Computed values

orthorhombic Zn2Ba in Imma (compare: mixture) was studied in RPBE against the same mixture, where its energy in RPBE above the mixture of its competing phases equals 0.0 meV per atom.
Within RPBE against the same mixture, orthorhombic PtRh3Y2Si4 in Ibam (compare: mixture) is found to have an energy in RPBE above the mixture of its competing phases of 20 meV per atom.
Within RPBE against the same mixture, solid hydrogen peroxide (H2O2) (compare: mixture) is found to have an energy in RPBE above the mixture of its competing phases of 298 meV per atom.
orthorhombic Be2LiNaN2 in Aea2 (compare: mixture) was studied in RPBE against the same mixture, where its energy in RPBE above the mixture of its competing phases equals 5 meV per atom.
triclinic Ta2Hf2Sr2O11 in P-1 (compare: mixture) was studied in RPBE against the same mixture, where its energy in RPBE above the mixture of its competing phases equals 33 meV per atom.
monoclinic Th2SrBaO6 in P2_1/m (compare: mixture) was studied in RPBE against the same mixture, where its energy in RPBE above the mixture of its competing phases equals 14 meV per atom.
orthorhombic AlMgLa in Imma (compare: mixture) was studied in RPBE against the same mixture, where its energy in RPBE above the mixture of its competing phases equals 7 meV per atom.
Pb2S3 in Pnma (compare: mixture) was studied in RPBE against the same mixture, where its energy in RPBE above the mixture of its competing phases equals 242 meV per atom.
tetragonal MnCsTe2 in I-4m2 (compare: mixture) was studied in RPBE against the same mixture, where its energy in RPBE above the mixture of its competing phases equals 150 meV per atom.
Within RPBE against the same mixture, hexagonal Ni2LaSbO6 in P6_3/m (compare: mixture) is found to have an energy in RPBE above the mixture of its competing phases of -1 meV per atom.
orthorhombic Sr(OH)F·H2O in Pmc2_1 (compare: mixture) was studied in RPBE against the same mixture, where its energy in RPBE above the mixture of its competing phases equals 31 meV per atom.
CoSnO3 in R-3 (compare: mixture) was studied in RPBE against the same mixture, where its energy in RPBE above the mixture of its competing phases equals 144 meV per atom.
Within RPBE against the same mixture, Zr5Al3B in P63/mcm (compare: mixture) is found to have an energy in RPBE above the mixture of its competing phases of 47 meV per atom.
monoclinic ZrBe2Ca2N4 in P2_1/c (compare: mixture) was studied in RPBE against the same mixture, where its energy in RPBE above the mixture of its competing phases equals 50 meV per atom.
Within RPBE against the same mixture, Tl2SiTeO6 in P-31c (compare: mixture) is found to have an energy in RPBE above the mixture of its competing phases of -10 meV per atom.
Within RPBE against the same mixture, triclinic Hf5Sc2O13 in P1 (compare: mixture) is found to have an energy in RPBE above the mixture of its competing phases of 41 meV per atom.
tetragonal La2CsI5 in I4/mcm (compare: mixture) was studied in RPBE against the same mixture, where its energy in RPBE above the mixture of its competing phases equals 77 meV per atom.
Within RPBE against the same mixture, SmMnB2 in Pnma (compare: mixture) is found to have an energy in RPBE above the mixture of its competing phases of 102 meV per atom.
Within RPBE against the same mixture, tetragonal Rh5FeTi2B2 in P4/mbm (compare: mixture) is found to have an energy in RPBE above the mixture of its competing phases of 58 meV per atom.
Within RPBE against the same mixture, triclinic NaLi5C3O9 in P1 (compare: mixture) is found to have an energy in RPBE above the mixture of its competing phases of 25 meV per atom.
Within RPBE against the same mixture, orthorhombic Ra3AsI3 in Pmmm (compare: mixture) is found to have an energy in RPBE above the mixture of its competing phases of 7 meV per atom.
Within RPBE against the same mixture, triclinic Hf7O8N4 in P1 (compare: mixture) is found to have an energy in RPBE above the mixture of its competing phases of 36 meV per atom.
Within RPBE against the same mixture, rhombohedral W2Te3Se in R3m (compare: mixture) is found to have an energy in RPBE above the mixture of its competing phases of 30 meV per atom.
Within RPBE against the same mixture, rhombohedral TaBiBa2O6 (compare: mixture) is found to have an energy in RPBE above the mixture of its competing phases of 20 meV per atom.